First-principles data

An H atom (neighbours Ga at 1.55 Å (which has 4 O); nearest O at 2.55 and 2.63 Å) at interstitial H (charge -1; as H on metal; nearest metals Ga at 1.6 Å, In at 2.6 Å, Zn at 2.7 Å, In at 3.4 Å and Ga at 3.6 Å) in low-density non-crystalline InGaZnO4 (mass density 4.75 g/cm³) was studied in HSE06 on r2SCAN geometries (remark: such values missed their lab check, which had only other elements; a learned potential made the glass; usually not the lowest form at this charge), where its ²H QCC (C_Q) equals 0.070 MHz and its asymmetry η_Q of the quadrupole coupling tensor equals 0.09.